compound & symmetry & system & theory & remark & defect formation enthalpy ΔH$_{f}$ [eV] \\
\hline
trigonal tellurium & - & neutral interstitial oxygen (O$_{i}$), 27-atom supercell, referenced to the pure elements & PBE+D3(BJ) & doubtful & -0.66 \\
Pb2CdS2Se & P-3m1 & neutral S vacancy, 24-atom cell, from the pure elements & PBEsol & doubtful & 2.23 \\
Al7AsSb6 & R3m & neutral Al vacancy (site 3 of 7), 42-atom cell, from the pure elements & r2SCAN & - & 3.19 \\
HfZrCN & P3m1 & neutral Hf vacancy, 36-atom cell, from the pure elements & MACE-MPA-0 (machine-learned potential) & - & 5.81 \\